Simulation summary

zirconium disilicide (ZrSi$_{2}$) in Cmcm, Zn diffusion by exchange with a vacancy, on Si's site, paired with a Si vacancy, axes c < a < b / RPBE on r2SCAN geometries (remark: not checked against measurements; activation energies built on it missed their lab check) / migration barrier (along [001]): 1.22 eV / upper bound on the migration barrier (within the (010) plane): 1.33 eV / upper bound on the migration barrier (in all three dimensions): 1.75 eV / top of the highest hop in which the guest moves (above the lowest guest-vacancy pair): 1.21 eV
wurtzite AlN with Mg on 25% of the cation sites and Zr on 25% of the cation sites, with the dopants confined to every second basal plane, stress-free, Al24Mg12Zr12N48 cell / hybrid DFT (HSE06) (remark: not checked against measurements) / lattice constant a: 3.306 Å / lattice constant c: 5.146 Å
α-cristobalite SiO2(101) with 4.9 single silanols per nm², after adding 2.5 HCl per nm², one impact of a neutral 50 eV Ar atom, incident along the normal, aimed at a point 0.1 Å from the highest Si atom, on a line that passes 1.16 Å from H 0.5 Å above the top and 0.81 Å from O 0.1 Å below the top, slab at 0 K, at the moment of the greatest force on the projectile / r2SCAN+rVV10 on r2SCAN geometries (remark: not checked against measurements; one trajectory, not a mean) / potential energy (relative to the slab at rest and the projectile far away): 12.04 eV
bond scission in Si$_{2}$Cl$_{6}$* giving SiCl$_{2}$SiCl$_{3}$* + Cl* on Si-terminated tetragonal MoSi$_{2}$(112) after adsorption of an additional 16.9 Si atoms nm⁻², lateral cell area: 1.24 nm² / RPBE//rev-vdW-DF2 (remark: the surface itself rearranges; the layer rearranges into a lower form than its reference; the layer has a lower arrangement that the search missed; counts from the reactant's rearranged layer; DFT didn't follow the whole path; the reactant is unbound in this method, so this means little) / activation barrier from the adsorbed reactant: 0.68 eV
InGaZnO$_{4}$ in the R3m structure with 11.1% Mn occupancy of the Zn positions (dopant density 1.4×10²¹ cm⁻³), Ga and Zn ordered into separate layers, periodic impurities in the neutral charge state, lattice vectors from r2SCAN before doping, SOC off / TASK on r2SCAN geometries (remark: not checked against measurements; one dopant per cell can't show mixed charge states) / number of free carriers per dopant in the host's bands: 0.00
fourth transition state in the aqueous cleavage of the Si-O bond of Si(OH)F2-OSi(OH)3 (a cluster model of SiO2) by two HF, 3 further explicit waters, etchant at 1 mol/L, its parts already together, associative path; at this point: H transfer / ωB97M-V/SMD//B3LYP-D4 / Si-O Wiberg bond order (bond to the leaving group): 0.43 / intrinsic atomic orbital charge on the central Si: 1.99 e / intrinsic atomic orbital charge on the leaving O: -0.93 e
gaseous Re(SiCl3)F5 / ωB97M-V//ωB97X-D3(BJ) / ground-state spin multiplicity: 2
monoclinic hafnia in P2$_{1}$/c, Sc$_\text{Hf}$-Cu$_\text{i}$, charge -2, atom: Sc with 7 O at 2.12 to 2.33 Å and 1 Cu at 2.55 Å, part of the defect / DFT (r2SCAN) / Bader charge of Sc (ground state): 2.06 e
zirconium diboride (ZrB$_{2}$) in P6/mmm, Pt$_\text{Zr}$, Δμ$_{i}$ ≤ 0 and vacancy E$_{f}$ ≥ 0 as the only bounds on the rich limits, no limits from other compounds / RPBE on r2SCAN geometries (remark: not checked against measurements; may not be converged with the cell's size) / solution energy (Zr-rich, Pt from bulk Pt): 5.26 eV / solution energy (B-rich, Pt from bulk Pt): 2.27 eV
As$_{2}$Se$_{3}$ in the amorphous state, one N2 molecule, diffusion bottleneck in a single cell, its center 2.2 Å from the closest atom of the guest-free glass, closest contact d(N–As) = 2.96 Å / PBE0-D3(BJ) on r2SCAN+rVV10 geometries (remark: not checked against measurements; a learned potential made the glass; a lower path may be missing) / barrier to permeation (highest point of the easiest path through the glass, relative to the free gas): 0.82 eV / barrier to diffusion (highest point of the easiest path through the glass, relative to the lowest site): 1.06 eV
an adlayer of NiCp on Al-terminated Ni2Al3(10-11), 1.93 nm² cell / r2SCAN+rVV10//rev-vdW-DF2 (remark: not checked against measurements) / mean formation energy per adsorbate (0.5 per nm², against Ni(s), CH4(g) and H2(g)): 4.10 eV / mean formation energy per adsorbate (1.0 per nm², against Ni(s), CH4(g) and H2(g)): 4.10 eV / mean formation energy per adsorbate (1.6 per nm², against Ni(s), CH4(g) and H2(g)): 4.12 eV / mean formation energy per adsorbate (2.1 per nm², against Ni(s), CH4(g) and H2(g)): 4.12 eV / mean formation energy per adsorbate (2.6 per nm², against Ni(s), CH4(g) and H2(g)): 4.30 eV / mean formation energy per adsorbate (3.1 per nm², against Ni(s), CH4(g) and H2(g)): 4.50 eV
bare GaAs(110) surface, surface Ga atom (bonded to 3 As, and to O of the adsorbate; 0.2 Å below the adsorbate-free surface's top heavy atom) beside the adsorbed product of the step H2O → OH* + H* (H2O dissociates at a bond to H), 0.74 nm⁻² coverage / PBEsol ΔSCF on r2SCAN+rVV10 geometries (remark: its lab check passed, but had no case like this; its calibration, in a metal, may not carry over; the product may have lower forms) / core-level Ga 2p3/2 binding energy (from the vacuum level of the adsorbate-free surface, calibrated to one measured line): 1121.46 eV
the transition state of the gas-phase protolysis SiH2I2 + CH3CH(CH3)OH → SiH2IOCH(CH3)2 + HI, singlet path / ωB97X-D3(BJ) / H-I distance (forming bond): 2.19 Å / H-I Mayer bond order (forming bond): 0.29
amorphous In-Ga-Zn oxide (In:Ga:Zn = 2:1:3), O atom (bonded to 1 In, 1 Ga and 1 Zn; 2.72 Å from the defect) at interstitial H (charge -1; as H on metal; nearest metals Zn at 1.7 Å, Zn at 1.8 Å, Zn at 1.9 Å, Ga at 3.5 Å and In at 3.5 Å) / DFT (r2SCAN) (remark: such values missed their lab check; a learned potential made the glass; usually not the lowest form at this charge; includes a lasting rearrangement of the glass) / quadrupole coupling C_Q of ¹⁷O: 5.77 MHz / field-gradient asymmetry η: 0.12
Cl on O's site in amorphous Ga-Zn oxide (Ga:Zn = 5:1), at an O site originally bonded to Ga at 1.85 Å, Ga at 1.85 Å, Ga at 1.89 Å, Fermi level at the conduction band minimum, against ½Cl2 and ½O2 / HISS (remark: a learned potential made the glass; not checked against measurements; one site in one model; a lower form of another sort isn't counted) / formation energy (charge +1): 4.41 eV
cobalt disilicide (CoSi$_{2}$) in Fm-3m, La$_\text{Si}$ / DFT (r2SCAN) / Bader charge of La: 0.98 e / magnetic moment of La: 0 μB / relaxation volume: 19.8 Å³ / shortest La-Co distance: 2.44 Å / shortest La-Si distance: 2.87 Å
gas-phase protolysis Mo((CH3)3CN)2(N(CH3)2)2 + N2H4 → Mo((CH3)3CN)2(N(CH3)2)(NH2NH) + HN(CH3)2 / ωB97M-V//ωB97X-D3(BJ) (remark: this method missed its lab check on transition metals' reaction enthalpies) / reaction enthalpy at 298 K: 2.7 kJ/mol / Gibbs energy of reaction at 100 °C and 1 bar: 1.0 kJ/mol / Gibbs energy of reaction at 200 °C and 1 bar: 0.0 kJ/mol / Gibbs energy of reaction at 300 °C and 1 bar: -1.1 kJ/mol / Gibbs energy of reaction at 400 °C and 1 bar: -2.3 kJ/mol
layered hexagonal (held flat) Al0.67Sc0.33N with Zn on 4.17% of the cation sites and Si on 4.17% of the cation sites, stress-free, one quasi-random Al28Sc16Si2Zn2N48 cell / HSE06 on r2SCAN+rVV10 geometries (remark: this method missed its lab check) / calculated band gap (counting any defect levels): 2.85 eV
non-crystalline In–Ga–Zn oxide with [In]:[Ga]:[Zn] = 2:1:2, In atom (bonded to 6 O; to 5 O without the defect; 2.81 Å from the defect) at an O vacancy holding two H (charge +2; as one H on metal and a hydroxyl; the missing O was bonded to 2 In and 1 Zn; nearest metals In at 1.8 Å, Zn at 2.5 Å, Zn at 2.7 Å, In at 2.8 Å and Zn at 3.2 Å) / HSE06 on r2SCAN geometries (remark: such values missed their lab check, which had only other elements; a learned potential made the glass; the structure isn't a minimum in HSE06; includes a lasting rearrangement of the glass) / quadrupole coupling C_Q of ¹¹⁵In: 335 MHz
isolated Zr adatom on single-layer MoSe$_{2}$ / DFT (PBEsol) (remark: the same calculation in r2SCAN+rVV10 missed its lab check on barriers; a closer site of lower spin may have been missed; the adatom is metastable, as it's lower once it enters or rearranges the surface) / hopping diffusion barrier in the easiest direction: 0.673 eV
the reaction HfCl* → Hf* + Cl* on Hf/N-terminated HfN(100) / optB88-vdW//rev-vdW-DF2 (remark: the same calculation in rev-vdW-DF2 missed its lab check) / activation barrier from the adsorbed reactant: 0.73 eV
amorphous Ga-Zn oxide (Ga:Zn = 1:1), O atom (bonded to 3 Ga; 2.84 Å from the defect) at interstitial H (charge -1; as a hydroxyl; nearest metals Zn at 2.4 Å, Ga at 2.5 Å, Ga at 2.6 Å, Zn at 2.6 Å and Ga at 2.9 Å) / HSE06 on r2SCAN geometries (remark: such values missed their lab check; a learned potential made the glass; metals trap two of the electrons) / quadrupole coupling C_Q of ¹⁷O: 6.13 MHz
aqueous cleavage of the Si-O bond of Si(CH=CH2)(CH3)2-OSiH3 (a cluster model of a silylated oxide or low-k film) by H3PO4, explicit solvation by 3 extra waters, 1 molar etchant, direct channel, not via an adduct / PBE0-D3(BJ)/SMD//B3LYP-D4 (remark: this method missed its lab check) / Gibbs energy of the reactant complex relative to the separated reactants (25 °C): 21.9 kJ/mol / Gibbs energy of the transition state relative to the separated reactants (Si-O forms, Si-O breaks and 3 H transfers, 25 °C): 96.9 kJ/mol / Gibbs energy of the product complex relative to the separated reactants (25 °C): 10.0 kJ/mol
the aqueous equilibrium [Co(H2O)6]²⁺ + C7H4O3²⁻ ⇌ [Co(C7H4O3)(H2O)4] + 2 H2O, ligand, in any protonation state: salicylate / ωB97M-V/SMD//B3LYP-D4 with 12 explicit outer waters (remark: this method missed its lab check; the method's mean absolute error on like measurements is 2.5 log units) / log10 of the binding constant at 25 °C: 10.3 / standard Gibbs energy of reaction at 25 °C: -59.0 kJ/mol